First-principles data

| crystal | space group | case | method | electronic density of states near the Fermi level (within about 0.2 eV) [states/eV per atom] | ⟨vF⟩ [10⁵ m/s] | strain energy Es [meV atom⁻¹] | uniaxial tensile stress (negative in compression) [GPa] |
|---|---|---|---|---|---|---|---|
| MgZr2Rh | P4mm | +1.5% uniaxial strain along [110], other dimensions held | PBEsol | 0.499 | 4.001 | 2.318 | 2.564 |